Computed values

Calculations on TiCu2 (space group P6/mmm) with LDA (VWN) yield an electronic DOS in a window of about ±0.4 eV centered on the Fermi energy of 0.723 states/eV per atom.

Calculations on Cs4Cu3Ag (space group Pmm2) (+2% biaxial strain in the (001) plane) with vdW-DF-cx yield a volume per atom of 38 Å³ per atom.